formula; space group; system; theory; result; measured
TcGe; #62; -; r2SCAN; "density 9.35 g/cm³; cohesive energy 5.16 eV/atom; states at Fermi level 0.53 per eV per atom"; -
ScTiH6; R-3m; -; r2SCAN; "density 3.32 g/cm³; energy above competing phases 201 meV/atom; cohesive energy 3.15 eV/atom; states at Fermi level 0.26 per eV per atom"; -
Cd2PI; #33; -; r²SCAN+rVV10; "density 5.03 g/cm³; energy above competing phases 5 meV/atom; cohesive energy 2.27 eV/atom"; -
LuGaO3; #167; -; r2SCAN; "density 7.45 g/cm³; cohesive energy 5.97 eV/atom"; LuGaO3 (phase not stated): density 8.8 g/cm³
Hf2Zr5NbN8; #71; -; r2SCAN; "density 8.97 g/cm³; energy above competing phases 55 meV/atom; cohesive energy 7.21 eV/atom; states at Fermi level 0.33 per eV per atom"; -
OsW2Te4; #12; -; r²SCAN+rVV10; "density 11.57 g/cm³; energy above competing phases 414 meV/atom; cohesive energy 4.77 eV/atom; states at Fermi level 0.36 per eV per atom"; -
MgNb5Sb2; #115; -; r²SCAN+rVV10; "density 8.19 g/cm³; energy above competing phases 194 meV/atom; cohesive energy 5.34 eV/atom; states at Fermi level 0.66 per eV per atom"; -
MgIn; #88; treated as non-magnetic; r2SCAN; "density 4.82 g/cm³; cohesive energy 2.15 eV/atom; states at Fermi level 0.327 per eV per atom"; -